First-principles data

r2SCAN run on Al7 Li1 (#225) finished: formation energy from the elements = -0.03 eV atom⁻¹
r2SCAN+U run on Cu1 Dy2 K1 O4 (#194) finished: highest Γ-point phonon frequency without LO–TO splitting = 723 cm^-1, relative contribution of the strongest band to the total infrared intensity = 68 %, integrated intensity of the strongest infrared band = 3103 km/mol per formula unit, summed intensity of all IR-active modes per unit volume = 36.43 km/mol per Å³, position of the strongest IR band = 269 cm^-1
r2SCAN run on B5 Be1 Zr3 (#187) finished: cell volume per atom = 10.7 Å^3/atom
r2SCAN run on Cu1 F6 V1 (#2) (remark: without scattering by spins) finished: r2SCAN phonon thermal conductivity in the a direction at 300 K from Boltzmann transport theory = 4.13 W/(m·K), BTE-calculated b-direction phonon thermal conductivity κph at 300 K in r2SCAN = 3.16 W/(m·K), r2SCAN BTE lattice thermal conductivity along c at 300 K = 6.07 W/(m·K), average lattice thermal conductivity κL at 300 K without isotope scattering (Boltzmann transport equation, r2SCAN) = 4.09 W/(m·K), lattice thermal conductivity along the most conductive direction at 300 K (BTE, r2SCAN) = 6.08 W/(m·K)